Calculated properties

a free-standing (100) film of 8 cation layers cut from tetragonal (P42/nmc) ZrO2, indexed on a 3.6 × 3.6 × 5.2 Å cell, with 3 NH3 taken up on each face per 37 Å² cell
functional: LDA on r2SCAN+rVV10 geometries
remark: not checked against measurements; rough, as the bare film leaves this phase
energy change from the bare film (per NH3 taken up, negative if favorable): -1.082 eV

a free-standing (0001) film of 3 cation layers cut from wurtzite (P63mc) GaN, 2×2 cell, with 3 × (OH⁻ added on the positive face and H⁺ added on the negative face) per 35 Å² cell
functional: r2SCAN+rVV10
remark: not checked against measurements; rough, as the bare film leaves this phase
energy change from the bare film (per pair of charges put on the faces, taking up H2O, negative if favorable): -2.649 eV

freestanding (001)-oriented HfO2 thin film 8 cation layers thick, cut from the ferroelectric orthorhombic Pca2_1 phase, polar axis c, with 2 H2O taken up on each face and 1 × (H⁺ taken off on the positive face and H⁺ added on the negative face) per 26 Å² cell
functional: one-shot HSE06 on r2SCAN+rVV10 orbitals and geometries
remark: not checked against measurements; rough, as the bare film leaves this phase
energy change from the bare film (per cell, taking up H2O, negative if favorable): -4.584 eV

substrate-free Hf0.5Zr0.5O2 film 8 cation layers thick, cut parallel to the (100) plane of the tetragonal P42/nmc crystal, indexed on a 3.6 × 3.6 × 5.2 Å cell, Hf and Zr in alternate planes, with 5 H2O taken up on each face per 37 Å² cell
functional: LDA on r2SCAN+rVV10 geometries
remark: the same calculation in r2SCAN+rVV10 missed its lab check; rough, as the bare film leaves this phase
energy change from the bare film (per H2O taken up, negative if favorable): -1.331 eV

(0001)-cut slab of B4 (wurtzite, P63mc) ZnO with 4 cationic layers and vacuum on both sides, 2×2 cell, with 1 × (O²⁻ added on the positive face and O²⁻ taken off on the negative face) per 36 Å² cell
functional: r2SCAN on r2SCAN+rVV10 geometries
remark: not checked against measurements; rough, as the bare film leaves this phase
energy change from the bare film (per pair of charges put on the faces, negative if favorable): 1.462 eV

a free-standing (100) film of 8 cation layers cut from anatase (I41/amd) TiO2, 2×1 cell, with 2 NH3 taken up on each face per 72 Å² cell
functional: r2SCAN+rVV10
energy change from the bare film (per NH3 taken up, negative if favorable): -0.910 eV